Simulation summary

formula; symmetry; lab value; method; result
rhombohedral cesium hafnium zirconium nitride (CsHf3ZrN5); R3m; -; r2SCAN+rVV10; "theoretical density 10.03 g/cc; E_hull (compound itself excluded from the hull) 29 meV atom⁻¹; cohesive energy E_c 6.82 eV/atom; electronic density of states at the Fermi level N(E_F) 0.06 per eV per atom"
orthorhombic LuSeF; Cmcm; -; r2SCAN+rVV10; "theoretical density 7.50 g/cc; E_hull (compound itself excluded from the hull) 23 meV atom⁻¹; cohesive energy E_c 5.84 eV/atom"
orthorhombic PON (phosphorus oxynitride); P2221; -; r2SCAN; "theoretical density 2.67 g/cc; E_hull (compound itself excluded from the hull) 9 meV atom⁻¹; cohesive energy E_c 4.95 eV/atom"
tetragonal manganese iron gallium germanide (Mn3Fe6Ga3Ge2); P4mm; -; r2SCAN; "theoretical density 7.90 g/cc; E_hull (compound itself excluded from the hull) 59 meV atom⁻¹; cohesive energy E_c 3.95 eV/atom; electronic density of states at the Fermi level N(E_F) 0.48 per eV per atom"
BaCu2S2; C2/m; -; r2SCAN; "theoretical density 5.35 g/cc; E_hull (compound itself excluded from the hull) 19 meV atom⁻¹; cohesive energy E_c 4.25 eV/atom"
zircon-type scandium phosphate; I41/amd; density 3.71 g/cm³ (pretulite, calculated from X-ray cell); r2SCAN; "theoretical density 3.69 g/cc; E_hull (compound itself excluded from the hull) -152 meV atom⁻¹; cohesive energy E_c 6.29 eV/atom"
tetragonal intermetallic MgHg2; I4/mmm; -; PBEsol; "theoretical density 11.16 g/cc; electronic density of states at the Fermi level N(E_F) 0.25 per eV per atom"
tetragonal thorium phosphide (ThP2); P4/nmm; -; r2SCAN+rVV10; "theoretical density 7.45 g/cc; E_hull (compound itself excluded from the hull) 89 meV atom⁻¹; cohesive energy E_c 5.67 eV/atom; electronic density of states at the Fermi level N(E_F) 0.33 per eV per atom"
antiperovskite Mg3AsN; Pm-3m; -; r2SCAN; "theoretical density 3.62 g/cc; E_hull (compound itself excluded from the hull) -35 meV atom⁻¹; cohesive energy E_c 3.45 eV/atom"
rhombohedral Zr3Cu2As2Te2; R-3m; -; PBEsol; "theoretical density 7.36 g/cc; electronic density of states at the Fermi level N(E_F) 0.51 per eV per atom"
monoclinic RbSiHSe; C2/m; -; r2SCAN+rVV10; "theoretical density 3.37 g/cc; E_hull (compound itself excluded from the hull) 29 meV atom⁻¹; cohesive energy E_c 3.37 eV/atom"
Na3BaAcO4; P1; -; r2SCAN; "theoretical density 5.14 g/cc; cohesive energy E_c 4.51 eV/atom"
alpha-sodium azide; -; NaN3 (F5_1, trigonal, R-3m): density 1.846 g/cm³; r2SCAN+rVV10; "theoretical density 2.00 g/cc; E_hull (compound itself excluded from the hull) -17 meV atom⁻¹; cohesive energy E_c 4.05 eV/atom"
orthorhombic sodium calcium copper silicide (NaCa2Cu2Si2); Immm; -; r2SCAN; "theoretical density 2.98 g/cc; cohesive energy E_c 3.31 eV/atom; electronic density of states at the Fermi level N(E_F) 0.446 per eV per atom"
C40 tantalum disilicide; -; density 9.08 g/cm³; PBE; "theoretical density 8.95 g/cc; E_hull (compound itself excluded from the hull) -151 meV atom⁻¹; cohesive energy E_c 6.23 eV/atom; electronic density of states at the Fermi level N(E_F) 0.36 per eV per atom"
rhombohedral cesium lithium scandium oxide (CsLiSc2O4); R3m; -; r2SCAN; "theoretical density 4.49 g/cc; E_hull (compound itself excluded from the hull) 122 meV atom⁻¹; cohesive energy E_c 5.67 eV/atom"
wurtzite AlSb; P63mc; "AlSb (F-43m): density 4218 kg/m³ (298 K); AlSb (ZnS type, F-43m): cohesive energy 160 kcal/mol, or 3.47 eV per atom (atomization enthalpy at 298 K, thermochemical cycle)"; r2SCAN; "theoretical density 4.19 g/cc; E_hull (compound itself excluded from the hull) 8 meV atom⁻¹; cohesive energy E_c 3.33 eV/atom"
matlockite-type barium hydride bromide; -; density 4.69 g/cm³ (PbFCl type); r2SCAN+rVV10; "theoretical density 4.85 g/cc; E_hull (compound itself excluded from the hull) -50 meV atom⁻¹; cohesive energy E_c 3.71 eV/atom"
rhombohedral GeI2 (germanium diiodide); R-3m; -; rev-vdW-DF2; "theoretical density 5.05 g/cc; E_hull (compound itself excluded from the hull) -135 meV atom⁻¹"
orthorhombic cesium silver tin sulfide (Cs2Ag2SnS4); Pccm; Cs2Ag2SnS4 (orthorhombic): density 4.796 g/cm³ (calculated from X-ray cell); r2SCAN; "theoretical density 4.44 g/cc; E_hull (compound itself excluded from the hull) 8 meV atom⁻¹; cohesive energy E_c 3.26 eV/atom"
orthorhombic lutetium nickel gallium germanide (LuNiGaGe2); Cmmm; -; r2SCAN; "theoretical density 8.55 g/cc; E_hull (compound itself excluded from the hull) 21 meV atom⁻¹; cohesive energy E_c 4.45 eV/atom; electronic density of states at the Fermi level N(E_F) 0.36 per eV per atom"
rhombohedral ThNI (thorium nitride iodide); R-3m; -; r2SCAN+D4; "theoretical density 7.77 g/cc; E_hull (compound itself excluded from the hull) 97 meV atom⁻¹"
tetragonal strontium copper silicide (SrCu2Si2); I4/mmm; -; r2SCAN; "theoretical density 5.22 g/cc; E_hull (compound itself excluded from the hull) 14 meV atom⁻¹; cohesive energy E_c 4.16 eV/atom; electronic density of states at the Fermi level N(E_F) 0.31 per eV per atom"
orthorhombic calcium aluminum selenide (CaAl2Se4); Cccm; -; r2SCAN; "theoretical density 3.83 g/cc; cohesive energy E_c 4.17 eV/atom"
Ba2PdBi; Fm-3m; -; r2SCAN; "theoretical density 6.99 g/cc; E_hull (compound itself excluded from the hull) 247 meV atom⁻¹; cohesive energy E_c 3.35 eV/atom; electronic density of states at the Fermi level N(E_F) 0.29 per eV per atom"
MAX-phase Zr2InN; -; density 7.53 g/cm³ (hexagonal, X-ray density); r2SCAN+rVV10; "theoretical density 7.46 g/cc; E_hull (compound itself excluded from the hull) -15 meV atom⁻¹; cohesive energy E_c 6.12 eV/atom; electronic density of states at the Fermi level N(E_F) 0.40 per eV per atom"
cubic palladium bismuth hydride (Pd3BiH); Pm-3m; -; r2SCAN+rVV10; "theoretical density 12.41 g/cc; E_hull (compound itself excluded from the hull) 35 meV atom⁻¹; cohesive energy E_c 3.82 eV/atom; electronic density of states at the Fermi level N(E_F) 0.60 per eV per atom"
orthorhombic intermetallic ReMn5Os4; Cmmm; -; r2SCAN; "theoretical density 15.04 g/cc; cohesive energy E_c 5.64 eV/atom; electronic density of states at the Fermi level N(E_F) 0.54 per eV per atom"
Ba5Cd4Zn6O15; C2/m; -; r2SCAN; "theoretical density 6.81 g/cc; E_hull (compound itself excluded from the hull) 47 meV atom⁻¹; cohesive energy E_c 4.10 eV/atom"
rhombohedral yttrium gallium selenide (YGaSe2); R-3m; -; r2SCAN+rVV10; "theoretical density 5.05 g/cc; E_hull (compound itself excluded from the hull) 130 meV atom⁻¹; cohesive energy E_c 4.60 eV/atom"
rhombohedral RbNb(BO3)2; R-3m; -; r2SCAN; "theoretical density 3.74 g/cc; E_hull (compound itself excluded from the hull) 20 meV atom⁻¹; cohesive energy E_c 6.35 eV/atom"
monoclinic Pb2Cd(PO4)2; C2/c; -; r2SCAN+rVV10; "theoretical density 7.05 g/cc; E_hull (compound itself excluded from the hull) 12 meV atom⁻¹; cohesive energy E_c 4.95 eV/atom"